Calculated properties

WC predicts that the (11-20) surface of InAlAsSb in P3m1 (6.5 Å film) has a conduction band minimum below the vacuum level of 4.3 eV.